B diffusing outward at the Rh(110) surface, 1.6 B atoms/nm², from its most stable site up to 2.15 Å deep to that on the surface by RPBE on rescaled rev-vdW-DF2 geometries (remark: not checked against measurements; a host atom moved far off its site) => overall barrier (without zero-point energy) 0.22 eV
diamond (C), nearest-neighbor Be_C–N_C pair, in its lowest form at each charge by DD-r²SCAN => lowest principal value of the elastic dipole (positive if it expands the crystal) (charge -1, Fermi level at the valence band top) 7.9 eV, middle principal value of the elastic dipole (positive if it expands the crystal) (charge -1, Fermi level at the valence band top) 9.4 eV, highest principal value of the elastic dipole (positive if it expands the crystal) (charge -1, Fermi level at the valence band top) 9.4 eV
hexagonal La2O3 in P-3m1, Si on La's site, net spin 1 μB at charge 0 and 0 μB at charge -1, in a metastable form at charge -1 by r²SCAN (remark: one charge is never the lowest (negative U); depends on the cell's size; the host also self-traps holes; such energies were too low in their lab check) => vertical emission energy if radiative (hole capture at charge -1) 3.49 eV
clean TiN(100), surface Ti atom (bonded to 5 N, and to Cl of the adsorbate; 0.1 Å below the adsorbate-free surface's top heavy atom) beside the adsorbed product of the step AlMe2Cl → AlMeCl* + Me*, coverage 0.86 per nm² by r²SCAN+rVV10 (remark: the program warned about the relaxation's electronic state; the product may have lower forms) => shortest bond length Ti-N 2.05 Å, longest bond length Ti-N 2.20 Å, bond length Ti-Cl (to the adsorbate) 2.66 Å
aqueous cleavage of the Si-O bond of Si(OH)3-OPO(OH)2 (a cluster model of phosphosilicate glass) by two HF, 3 further explicit waters, etchant at 1 mol/L, its parts already together, associative path by LC-ωPBE-D3(BJ)/SMD//B3LYP-D4 (remark: this method missed its lab check; the change with temperature is unreliable) => log10 of the Eyring rate per bond in s⁻¹ (80 °C, 1 mol/L of preassociated etchant) 7.0
Ni(CH3CH(CH3)NCHCHNC(CH3)CH3) adsorbed on Ni/Si-terminated NiSi(010) (axes b < a < c) by rev-vdW-DF2 => shortest bond from adsorbate Ni to surface Si 2.20 Å, shortest bond from adsorbate Ni to surface Ni 2.41 Å, shortest bond from adsorbate C to surface Si 1.98 Å, shortest bond from adsorbate N to surface Si 1.82 Å, shortest bond from adsorbate C to surface Ni 2.20 Å, longest C-C bond length within the adsorbate 1.54 Å
H/Ge(111) at a coverage of one H on every top-layer Ge atom, etch step (*Ge)3Ge(OH) + H2O(g) + H2O(g) → (*Ge)2Ge(OH)2 + *GeH + H2O(g) (H2O breaking the Ge-Ge back bond, with a second H2O as the proton's relay), 1.25 nm² cell by r²SCAN+rVV10 => Ge-O distance at the transition state (a bond that the reaction forms) 1.90 Å, O-H distance at the transition state (a bond that the reaction forms) 1.03 Å, Ge-H distance at the transition state (a bond that the reaction forms) 1.81 Å, O-H distance at the transition state (a bond that the reaction breaks, shorter of two) 1.33 Å, O-H distance at the transition state (a bond that the reaction breaks, longer of two) 1.51 Å, Ge-Ge distance at the transition state (a bond that the reaction breaks) 3.10 Å
LaF3(0001), ligand transfer F* + BCl3 → Cl* + BFCl2, which hands Cl to a top La atom (originally bonded to 9 F; already with 2 Cl in place of as many F), 1.33 nm² cell by ωB97M-V//r²SCAN+rVV10 (remark: not checked against measurements; other bonds change too) => adsorption energy before reaction (negative if bound) -1.32 eV, reaction energy (from the separated reactants to the separated products) -0.79 eV, reaction energy (from the separated reactants to the adsorbed products, before desorption) -1.24 eV, desorption energy of the gaseous product 0.44 eV
m-HfO₂, nearest-neighbor C_O–La_Hf pair, charge -2, spin 1/2, on the O site with 4 Hf at a mean 2.20 Å, about C1 symmetry, nucleus: Hf with 6 O at 2.09 to 2.26 Å and 1 C at 2.20 Å, 2.2 Å from the atom with the most spin by HSE => net spin on the atom (in its Voronoi cell) 0.013 electrons, net d spin on the atom (in its PAW sphere) 0.009 electrons
Ag in Fm-3m, Pd on Ag's site at the coherent twin boundary on (111) by r²SCAN (VASP) (remark: not checked against measurements) => segregation energy (on the site nearest the fault plane, negative if bound) 0.015 eV, segregation energy (on the lowest site near the fault, negative if bound) 0.008 eV
α-quartz SiO₂, nearest-neighbor Sn_Si–Cuᵢ pair, charge +2, spin 1/2, about C1 symmetry, nucleus: Sn with 4 O at 1.86 to 2.00 Å, part of the defect, 2.98 Å from the atom with the most spin by HSE (remark: the isotropic part lacks core polarization) => isotropic ¹¹⁹Sn hyperfine coupling a 34.5 MHz, axial ¹¹⁹Sn hyperfine coupling b (A∥ = a + 2b) -1.86 MHz
pristine Au(111), ordered monolayer of the carboxylic acid C3H6O2 (R-COOH → RCOO* + ½ H2, R = ethyl) by optB88-vdW on rev-vdW-DF2 geometries (remark: not checked against measurements; without the herringbone reconstruction; a small difference, which magnifies errors) => reaction energy per added molecule (on going from 3.92 to 4.58 per nm², negative if favourable) -0.6 eV, reaction energy per added molecule (on going from 4.58 to 5.49 per nm², negative if favourable) 0.0 eV